Ge (germanium), point defect Hg_Ge, at the measured lattice, charge 0, spin 1, about C3v symmetry, nucleus: Ge with 4 Ge at 2.42 to 2.45 Å, 4.1 Å from the atom with the most spin, mean of 3 alike by HSE06 (remark: the ground state is unsure; probably depends on the cell's size; sensitive to the k-mesh; the isotropic part lacks core polarization) -> ⁷³Ge Fermi contact hyperfine interaction 1.35 MHz, b(⁷³Ge) (hyperfine tensor with A∥ = a + 2b) -0.26 MHz